DFT results

Tl3Pu2ZrS6 [C2/m] | r2SCAN+rVV10 | net magnetization: 0.92 μ_B/atom
SrCaCuO2Br2 [I4mm] | r2SCAN+rVV10 | net magnetization: 0.00 μ_B/atom
V3Sb(PO4)6 [P1] | r²SCAN | net magnetization: 0.06 μ_B/atom
TiRhZn4 [F-43m] | r²SCAN | net magnetization: 0.17 μ_B/atom
RbAgRuBr6 [C2] | r2SCAN+rVV10 | net magnetization: 0.00 μ_B/atom
NaLiCe2Br8 [P2/m] | r2SCAN+U | net magnetization: 0.00 μ_B/atom
Cs2KPbF8 [P2/m] | r²SCAN | net magnetization: 0.08 μ_B/atom
Nb3Fe8Ir [P3m1] | r²SCAN | net magnetization: 1.52 μ_B/atom